orthorhombic Pt3TiTa4 in #65; r2SCAN meta-GGA; D_calc: 17.01 g/cm3; average distance from each atom to its closest neighbor: 2.786 Å; a-axis lattice constant: 7.660 Å; b: 8.419 Å; unit cell dimension c: 4.108 Å; average distance from Ta to its 12 nearest neighbors: 2.868 Å
orthorhombic Zr5HfSi3 in #38; r2SCAN meta-GGA; D_calc: 6.747 g/cm3; average distance from each atom to its closest neighbor: 2.772 Å; a-axis lattice constant: 3.775 Å; b: 12.74 Å; unit cell dimension c: 7.356 Å; average distance from Hf to its 11 nearest neighbors: 3.020 Å
orthorhombic TiTa3Si4 in #36; r2SCAN meta-GGA; D_calc: 9.716 g/cm3; average distance from each atom to its closest neighbor: 2.487 Å; a-axis lattice constant: 7.511 Å; b: 9.944 Å; unit cell dimension c: 6.435 Å; average distance from Ti to its 7 nearest neighbors: 2.626 Å
orthorhombic ordered Hf0.5Ti0.5S2 in #74; r2SCAN meta-GGA; D_calc: 4.596 g/cm3; average distance from each atom to its closest neighbor: 2.460 Å; a-axis lattice constant: 6.998 Å; b: 7.272 Å; unit cell dimension c: 10.07 Å; average distance from Ti to its 6 nearest neighbors: 2.446 Å
monoclinic Lu3LaO6 in #8; HSE06 hybrid DFT; D_calc: 9.087 g/cm3; average distance from each atom to its closest neighbor: 2.211 Å; a-axis lattice constant: 13.30 Å; b: 3.504 Å; unit cell dimension c: 6.651 Å; β (conventional cell): 116.4 °
orthorhombic Cd4SeTeS2 in #38; r2SCAN meta-GGA; D_calc: 5.229 g/cm3; average distance from each atom to its closest neighbor: 2.607 Å; a-axis lattice constant: 4.334 Å; b: 8.662 Å; unit cell dimension c: 12.19 Å; average distance from Te to its 4 nearest neighbors: 2.777 Å
monoclinic Ga12Te3Se3S4 in #10; DFT (PBEsol); D_calc: 5.823 g/cm3; average distance from each atom to its closest neighbor: 2.664 Å; a-axis lattice constant: 6.680 Å; b: 3.852 Å; unit cell dimension c: 17.71 Å; β (conventional cell): 97.43 °
tetragonal CrTi2Si2 in #127; DFT (PBEsol); D_calc: 4.914 g/cm3; average distance from each atom to its closest neighbor: 2.422 Å; a-axis lattice constant: 6.264 Å; unit cell dimension c: 3.512 Å; average distance from Ti to its 15 nearest neighbors: 2.877 Å
hexagonal Cu6Y6TeSe2 in #189; r2SCAN meta-GGA; D_calc: 6.035 g/cm3; average distance from each atom to its closest neighbor: 2.732 Å; a-axis lattice constant: 7.049 Å; unit cell dimension c: 7.674 Å; average distance from Te to its 6 nearest neighbors: 3.127 Å; average distance from Se to its 6 nearest neighbors: 3.043 Å
orthorhombic Zn2Cu4SiGeS4Te4 in #38; r2SCAN meta-GGA; D_calc: 5.222 g/cm3; average distance from each atom to its closest neighbor: 2.354 Å; a-axis lattice constant: 7.887 Å; b: 8.074 Å; unit cell dimension c: 11.23 Å; average distance from Ge to its 4 nearest neighbors: 2.444 Å
C15 Ir2Yb; r2SCAN meta-GGA; D_calc: 17.76 g/cm3
tetragonal Mg2OS in #122; r2SCAN meta-GGA; D_calc: 2.463 g/cm3; average distance from each atom to its closest neighbor: 2.110 Å; a-axis lattice constant: 5.193 Å; unit cell dimension c: 9.666 Å; average distance from Mg to its 4 nearest neighbors: 2.218 Å
tetragonal Zn2Pt2RhIrSc2 in #115; r2SCAN meta-GGA; D_calc: 12.28 g/cm3; average distance from each atom to its closest neighbor: 2.706 Å; average distance from Rh to its 8 nearest neighbors: 2.709 Å; average distance from Ir to its 8 nearest neighbors: 2.711 Å
hexagonal Ba5P3 in #193; r2SCAN meta-GGA; D_calc: 4.515 g/cm3; average distance from each atom to its closest neighbor: 3.267 Å; a-axis lattice constant: 9.278 Å; unit cell dimension c: 7.691 Å; average distance from P to its 7 nearest neighbors: 3.344 Å
monoclinic ordered Zr2Se0.5S0.5 in #12; r2SCAN meta-GGA; D_calc: 6.213 g/cm3; average distance from each atom to its closest neighbor: 2.695 Å; a-axis lattice constant: 24.96 Å; b: 3.479 Å; unit cell dimension c: 6.036 Å; β (conventional cell): 103.9 °
HfZrTiSe6 in Cm; r2SCAN+D3(BJ); D_calc: 6.030 g/cm3; average distance from each atom to its closest neighbor: 2.610 Å; a-axis lattice constant: 13.85 Å; b: 3.698 Å; unit cell dimension c: 8.868 Å; β (conventional cell): 106.3 °
trigonal CrNbTaBa3O9 in #156; r2SCAN meta-GGA; D_calc: 7.338 g/cm3; average distance from each atom to its closest neighbor: 2.172 Å; a-axis lattice constant: 5.728 Å; unit cell dimension c: 7.023 Å; average distance from Ta to its 6 nearest neighbors: 2.010 Å; average distance from Nb to its 6 nearest neighbors: 2.041 Å
tetragonal PtTi2Ge2 in #127; r2SCAN meta-GGA; D_calc: 9.217 g/cm3; average distance from each atom to its closest neighbor: 2.519 Å; a-axis lattice constant: 6.409 Å; unit cell dimension c: 3.825 Å; average distance from Ge to its 9 nearest neighbors: 2.623 Å
Sr4TiRuO8 in Cmmm; r2SCAN meta-GGA; D_calc: 5.397 g/cm3; average distance from each atom to its closest neighbor: 2.108 Å; a-axis lattice constant: 5.561 Å; b: 12.49 Å; unit cell dimension c: 5.559 Å; average distance from Ti to its 6 nearest neighbors: 1.958 Å
Fe4CoGa in Cm; r2SCAN meta-GGA; D_calc: 8.178 g/cm3; average distance from each atom to its closest neighbor: 2.445 Å; a-axis lattice constant: 8.637 Å; b: 4.049 Å; unit cell dimension c: 5.017 Å; β (conventional cell): 125.4 °
Ti3AlGa in Cm; DFT (PBEsol); D_calc: 5.051 g/cm3; average distance from each atom to its closest neighbor: 2.653 Å; average distance from Al to its 14 nearest neighbors: 2.923 Å; average distance from Ga to its 14 nearest neighbors: 2.930 Å
monoclinic BiAs3Te3 in #8; DFT (PBEsol); D_calc: 7.145 g/cm3; average distance from each atom to its closest neighbor: 2.838 Å; average distance from Bi to its 3 nearest neighbors: 2.807 Å; average distance from As to its 3 nearest neighbors: 2.829 Å
orthorhombic Au3Pd3V2 in #69; r2SCAN meta-GGA; D_calc: 13.23 g/cm3; average distance from each atom to its closest neighbor: 2.798 Å; a-axis lattice constant: 7.849 Å; b: 7.980 Å; unit cell dimension c: 8.112 Å; average distance from Pd to its 12 nearest neighbors: 2.822 Å
orthorhombic RbCsBr2F2 in #63; HSE06 hybrid DFT; D_calc: 3.861 g/cm3; average distance from each atom to its closest neighbor: 2.571 Å; a-axis lattice constant: 5.979 Å; b: 19.99 Å; unit cell dimension c: 5.992 Å; average distance from Rb to its 5 nearest neighbors: 2.949 Å
monoclinic CuSrBaO3 in #15; r2SCAN meta-GGA; D_calc: 5.881 g/cm3; average distance from each atom to its closest neighbor: 2.171 Å; a-axis lattice constant: 5.450 Å; b: 12.85 Å; unit cell dimension c: 5.452 Å; β (conventional cell): 95.63 °
orthorhombic Al8Cu3Co3Ni2 in #38; r2SCAN meta-GGA; D_calc: 6.083 g/cm3; average distance from each atom to its closest neighbor: 2.450 Å; a-axis lattice constant: 5.713 Å; b: 5.675 Å; unit cell dimension c: 11.80 Å; average distance from Cu to its 8 nearest neighbors: 2.505 Å
TaTi4Pt3 in Cmmm; r2SCAN meta-GGA; D_calc: 12.43 g/cm3; average distance from each atom to its closest neighbor: 2.751 Å; a-axis lattice constant: 7.820 Å; b: 8.218 Å; unit cell dimension c: 3.980 Å; average distance from Ta to its 12 nearest neighbors: 2.856 Å
tetragonal CoNbC2 in #123; r2SCAN meta-GGA; D_calc: 7.327 g/cm3; average distance from each atom to its closest neighbor: 2.130 Å; average distance from Nb to its 6 nearest neighbors: 2.152 Å; average distance from Co to its 6 nearest neighbors: 2.152 Å
tetragonal NiCo4Rh2Ir in #139; r2SCAN meta-GGA; D_calc: 11.60 g/cm3; average distance from each atom to its closest neighbor: 2.579 Å; a-axis lattice constant: 5.273 Å; unit cell dimension c: 7.131 Å; average distance from Ni to its 12 nearest neighbors: 2.598 Å; average distance from Co to its 12 nearest neighbors: 2.598 Å
hexagonal IrZr6TeSe in #190; r2SCAN meta-GGA; D_calc: 8.327 g/cm3; average distance from each atom to its closest neighbor: 2.826 Å; a-axis lattice constant: 7.696 Å; unit cell dimension c: 7.357 Å; average distance from Te to its 9 nearest neighbors: 2.963 Å; average distance from Se to its 9 nearest neighbors: 2.943 Å
monoclinic CaAsP in #6; r2SCAN meta-GGA; D_calc: 3.706 g/cm3; average distance from each atom to its closest neighbor: 2.596 Å; average distance from As to its 2 nearest neighbors: 2.398 Å; average distance from P to its 2 nearest neighbors: 2.398 Å
Sr4As3PF4 in Cm; r2SCAN meta-GGA; D_calc: 4.637 g/cm3; average distance from each atom to its closest neighbor: 2.446 Å; a-axis lattice constant: 8.486 Å; b: 8.273 Å; unit cell dimension c: 7.275 Å; β (conventional cell): 107.0 °